First-principles data

Compound	Symmetry	Method	Bulk modulus [GPa]
Au5Ti	No. 189	HSE06 hybrid DFT	154
Bi2O6Te	No. 68	MACE-MPA-0 (machine-learned potential)	118
GeLuS	No. 129	r2SCAN meta-GGA	91
GeTe4Zn2	No. 82	SevenNet-l3i5 (machine-learned potential)	33